Simulation summary

When ThIn (space group P2$_{1}$3, no. 198) is calculated with PBEsol, the theoretical band gap is 0.00 eV. We ran r2SCAN+U on CoPdF$_{4}$ (space group P2$_{1}$/c, no. 14) and found that its theoretical band gap is 1.86 eV. When Cu$_{2}$HgSiSe$_{4}$ (space group Pmn2$_{1}$, no. 31) is calculated with HSE06, the theoretical band gap is 1.05 eV. When NaF (space group Pm-3m) is calculated with HSE06, the theoretical band gap is 8.33 eV. In the lab, NaF (Fm-3m) shows a band gap of 11.5 eV. When MgPdBr$_{6}$ (space group C2, no. 5) is calculated with HSE06, the theoretical band gap is 1.72 eV. When RbMn$_{2}$Cl$_{6}$ (space group P4/mmm, no. 123) is calculated with r2SCAN+U+rVV10, the theoretical band gap is 0.00 eV. When Cs$_{4}$MoO$_{4}$(O$_{2}$) (space group C2, no. 5) is calculated with r2SCAN+rVV10, the theoretical band gap is 1.44 eV. We ran r2SCAN on MnFeB (space group Fmmm) and found that its theoretical band gap is 0.00 eV. We ran r2SCAN+U on lithium chromate(V) (Li$_{3}$CrO$_{4}$) (space group I-42m, no. 121) and found that its theoretical band gap is 0.51 eV. When LiAuO$_{2}$ (space group C2/m, no. 12) is calculated with r2SCAN+rVV10, the theoretical band gap is 1.68 eV. When LaLuSe3 (space group Cmcm) is calculated with HSE06, the theoretical band gap is 1.13 eV. We ran an optimally tuned hybrid with spin-orbit coupling on Ag$_{2}$TeCl$_{6}$ (space group P-31m, no. 162) and found that its theoretical band gap is 2.62 eV.